First-principles data

- interface of InGaAs (In fraction 0.75) with AlAsSb (Sb fraction 0.4375), pseudomorphic on InP(001): HSE06+SOC electron barrier from In0.75Ga0.25As into AlAs0.5625Sb0.4375 0.961 eV, hole barrier from In0.75Ga0.25As into AlAs0.5625Sb0.4375 0.144 eV, computed E_g(In0.75Ga0.25As) 0.448 eV, computed E_g(AlAs0.5625Sb0.4375) 1.55 eV